| Compound | Case | Theory | Remark | Result |
|---|---|---|---|---|
| bare NiAl(110) | Ta atom (in a molecule with no bond to the surface; bonded to 5 N) of intact adsorbed Ta(NMe2)5, coverage 1.08 per nm² | RPBE ΔSCF on r2SCAN+rVV10 geometries | its lab check passed, but had no case like this; its calibration, in a metal, may not carry over; a charge-transfer final state, so the main line may lie higher; less sure for a transition metal in a compound | Ta 4f7/2 binding energy (referenced to the Fermi level, calibrated to one measured line) 24.01 eV |
| bare (100) face of TiN | Ta atom (bonded to 5 F, and to N of the surface) of intact adsorbed TaF5, coverage = 0.86/nm2 | RPBE ΔSCF on r2SCAN+rVV10 geometries | its lab check passed, but had no case like this; its calibration, in a metal, may not carry over; less sure for a transition metal in a compound | Ta 4f7/2 binding energy (referenced to the Fermi level, calibrated to one measured line) 25.46 eV |
| clean Ta(110) surface | surface Ta atom (bonded to H and 10 Ta, and to As of the adsorbate; 0.1 Å above the adsorbate-free surface's top heavy atom; one of 2 alike) beside reacted AsH3 (split into As (on Ta) and 3 × H (on Ta)), coverage = 0.81/nm2 | r2SCAN ΔSCF on r2SCAN+rVV10 geometries | its lab check passed, but had no case like this; other products may be lower | Ta 4f7/2 binding energy (referenced to the Fermi level, calibrated to one measured line) 21.99 eV; Ta 4f7/2 core-level shift with respect to the substrate line 0.42 eV; initial-state component of the Ta 4f7/2 binding energy shift with respect to the substrate line 0.44 eV; relaxation contribution to the Ta 4f7/2 chemical shift with respect to the substrate peak -0.02 eV |
| clean c-TaN(100) with a distorted structure | surface Ta atom (bonded to 5 N, and to S of the adsorbate; 0.7 Å below the adsorbate-free surface's top heavy atom) beside intact adsorbed H2S, coverage = 0.65/nm2 | RPBE ΔSCF on r2SCAN+rVV10 geometries | its lab check passed, but had no case like this; the thin slab distorts; the surface is metastable, as it has a lower form; the slab is probably too thin, so it may be 0.4 eV off; its calibration, in a metal, may not carry over; at best metastable, as a reacted form is lower | Ta 4f7/2 binding energy (referenced to the Fermi level, calibrated to one measured line) 23.75 eV |